First-principles data

Within MS-PBEl, MoPt2 (Immm, #71) ((010)-plane biaxial strain: +2%, cell clamped out of plane) is found to have a density of states N(E) averaged over approximately E_F ± 0.2 eV of 0.610 states/eV per atom, an average Fermi velocity of 5.302 10⁵ m/s, a total energy per atom referenced to zero strain of 23.63 meV per atom and a mean biaxial stress (tension positive) of 12.10 GPa.
Within WC, La2FeTe (R-3m) (on the lattice of La2GaTe) is found to have a density of states N(E) averaged over approximately E_F ± 0.2 eV of 1.582 states/eV per atom, an average Fermi velocity of 1.801 10⁵ m/s, a near-E_F spin polarization of -48.33 % and a maximum local spin moment of 2.224 μB.
Within r²SCAN-L, Ba2TiTaO6 (Fm-3m, #225) (at a pressure of 4.5 GPa) is found to have a density of states N(E) averaged over approximately E_F ± 0.2 eV of 0.225 states/eV per atom.
Rh4Zn3As (I4/mmm, #139) (in the Rh4Zn3Sb lattice) was studied in optB86b-vdW, where its density of states N(E) averaged over approximately E_F ± 0.2 eV equals 0.298 states/eV per atom.
Within HSE12, MnHfSb2 (P-3m1, #164) is found to have a density of states N(E) averaged over approximately E_F ± 0.2 eV of 0.219 states/eV per atom, a near-E_F spin polarization of -26.72 %, a Hill-averaged shear modulus G_H of 38.47 GPa, a VRH-averaged elastic modulus E of 96.50 GPa, a single-crystal elastic constant C11 of 103.9 GPa and a single-crystal elastic constant C12 of 45.92 GPa.
Mg5Sn3 (P4/mmm, #123) (in the Cd5Sn3 lattice) was studied in DFT (r2SCAN), where its density of states N(E) averaged over approximately E_F ± 0.2 eV equals 0.423 states/eV per atom.
Within DFT (r2SCAN), lanthanum bismuthide (P4/mmm, #123) (at a pressure of 3 GPa) is found to have a density of states N(E) averaged over approximately E_F ± 0.2 eV of 0.383 states/eV per atom.
Within hybrid DFT (HSE06), TiRu2Al5 (P2/m, #10) (in the TiNi2Al5 lattice) is found to have a density of states N(E) averaged over approximately E_F ± 0.2 eV of 0.463 states/eV per atom.
Within DFT (LDA), MgSe2 (P6_3/mmc, #194) (remark: doubtful: the cell's symmetry or starting geometry may have kept it from a lower structure) is found to have a density of states N(E) averaged over approximately E_F ± 0.2 eV of 0.570 states/eV per atom and a relative total energy (Pa-3 phase taken as zero) of 524.6 meV per atom.
Sr2CaGa2As4 (C2/m) (-3.6% biaxial strain in the (001) plane, other dimensions held) was studied in DFT (PBEsol), where its density of states N(E) averaged over approximately E_F ± 0.2 eV equals 0.082 states/eV per atom, its total energy per atom referenced to zero strain equals 25.15 meV per atom and its mean biaxial stress (tension positive) equals -4.825 GPa.
Within OFR2, Sc3Ni (Cmcm, #63) (under biaxial strain of -4.5% in the (001) plane) is found to have a density of states N(E) averaged over approximately E_F ± 0.2 eV of 1.208 states/eV per atom.
CdI2-type hafnium ditelluride (sheared by +2.25% between the [1-100] and [11-20] axes) was studied in r²SCAN+rVV10, where its density of states N(E) averaged over approximately E_F ± 0.2 eV equals 0.169 states/eV per atom and its average Fermi velocity equals 3.777 10⁵ m/s.
Within DFT (r2SCAN), palladium disulfide (Pnnm, #58) ((100)-plane biaxial strain: +3.6%, cell clamped out of plane) is found to have a density of states N(E) averaged over approximately E_F ± 0.2 eV of 0.552 states/eV per atom and a mean biaxial stress (tension positive) of 6.575 GPa.
CrFe5Zn2 (I4/mmm, #139) was studied in v2-sregTM (remark: doubtful), where its density of states N(E) averaged over approximately E_F ± 0.2 eV equals 0.511 states/eV per atom, its near-E_F spin polarization equals -29.73 % and its maximum local spin moment equals 1.884 μB.
Within r²SCAN-L, InPd6Te (P4/mmm) is found to have a density of states N(E) averaged over approximately E_F ± 0.2 eV of 0.524 states/eV per atom.
Within SCAN, Mg2NiAg (Fm-3m, #225) is found to have a density of states N(E) averaged over approximately E_F ± 0.2 eV of 0.417 states/eV per atom and an average Fermi velocity of 8.039 10⁵ m/s.
In2GaS (Cmcm, #63) (under biaxial strain of -1% in the (010) plane) was studied in r²SCAN+SOC, where its density of states N(E) averaged over approximately E_F ± 0.2 eV equals 0.342 states/eV per atom.
Within DFT (r2SCAN), NiAgCuAl (Pmmm, #47) ((001)-plane biaxial strain: +3%, cell clamped out of plane) is found to have a density of states N(E) averaged over approximately E_F ± 0.2 eV of 0.431 states/eV per atom, an average Fermi velocity of 5.951 10⁵ m/s, a total energy per atom referenced to zero strain of 23.01 meV per atom and a mean biaxial stress (tension positive) of 8.736 GPa.
Within DFT (PBEsol), TaNbCo4Mo2 (P-4m2, #115) (under biaxial strain of +1% in the (001) plane) is found to have a density of states N(E) averaged over approximately E_F ± 0.2 eV of 1.315 states/eV per atom, a total energy per atom referenced to zero strain of 1.167 meV per atom and a mean biaxial stress (tension positive) of 1.883 GPa.
Ru2AgCu4 (R3m, #160) (under biaxial strain of +1.5% in the (0001) plane) was studied in DFT (r2SCAN), where its density of states N(E) averaged over approximately E_F ± 0.2 eV equals 0.823 states/eV per atom, its total energy per atom referenced to zero strain equals 6.764 meV per atom and its mean biaxial stress (tension positive) equals 5.426 GPa.
Within DFT (LDA), HfMoCN (R3m, #160) is found to have a density of states N(E) averaged over approximately E_F ± 0.2 eV of 0.392 states/eV per atom and an average Fermi velocity of 5.196 10⁵ m/s.
KOsOBr4 (C2/m, #12) (uniaxially strained by -2.4% along [001], zero transverse strain) was studied in r²SCAN+D3(BJ), where its density of states N(E) averaged over approximately E_F ± 0.2 eV equals 0.841 states/eV per atom, its total energy per atom referenced to zero strain equals 1.938 meV per atom and its uniaxial stress (tension positive) equals -0.971 GPa.
Within MVS, V6GaIr (Pm-3, #200) is found to have a density of states N(E) averaged over approximately E_F ± 0.2 eV of 0.911 states/eV per atom.
MoNi2Cu (P4/mmm, #123) was studied in DFT (r2SCAN), where its density of states N(E) averaged over approximately E_F ± 0.2 eV equals 0.700 states/eV per atom and its average Fermi velocity equals 3.835 10⁵ m/s.
Gd2MoO2 (I4/mmm, #139) (uniaxial strain ∥ [001]: +1%) was studied in DFT (r2SCAN), where its density of states N(E) averaged over approximately E_F ± 0.2 eV equals 0.129 states/eV per atom, its near-E_F spin polarization equals -51.05 % and its maximum local spin moment equals 6.783 μB.
Within hybrid DFT (HSE06), BeAl2P2 (P6_3/mmc, #194) is found to have a density of states N(E) averaged over approximately E_F ± 0.2 eV of 0.054 states/eV per atom.
Ti2CuAl (P2_1/m, #11) (uniaxially strained by +2.4% along [100], zero transverse strain) was studied in DFT (PBEsol), where its density of states N(E) averaged over approximately E_F ± 0.2 eV equals 0.761 states/eV per atom, its total energy per atom referenced to zero strain equals 3.892 meV per atom and its uniaxial stress (tension positive) equals 4.233 GPa.
Within SOGGA, Mo2Ni (I4/mcm, #140) (under biaxial strain of -1.6% in the (001) plane) is found to have a density of states N(E) averaged over approximately E_F ± 0.2 eV of 1.036 states/eV per atom, a total energy per atom referenced to zero strain of 9.924 meV per atom and a mean biaxial stress (tension positive) of -7.261 GPa.
Ba3Zn2Ge2 (Immm, #71) was studied in DFT (PBEsol), where its density of states N(E) averaged over approximately E_F ± 0.2 eV equals 0.601 states/eV per atom, its Hill-averaged shear modulus G_H equals 15.87 GPa, its VRH-averaged elastic modulus E equals 41.20 GPa, its polycrystalline Poisson's ratio ν (Hill average) equals 0.298, its longitudinal sound velocity v_l (polycrystalline) equals 3.164 km s⁻¹ and its transverse sound velocity v_t of the polycrystalline aggregate equals 1.697 km s⁻¹.
Within DFT (PBEsol), GaIn2AlN4 (P4/mmm, #123) is found to have a density of states N(E) averaged over approximately E_F ± 0.2 eV of 0.105 states/eV per atom.
Within vdW-DF3-opt1, LaPtAu2 (C2/c, #15) (uniaxial strain ∥ [100]: +2.4%) is found to have a density of states N(E) averaged over approximately E_F ± 0.2 eV of 0.423 states/eV per atom.
nickel dioxide (Fm-3m, #225) was studied in hybrid DFT (HSE06) (remark: doubtful: a missing or small moment may come from starting with too little spin, or none), where its density of states N(E) averaged over approximately E_F ± 0.2 eV equals 0.520 states/eV per atom and its average Fermi velocity equals 3.906 10⁵ m/s.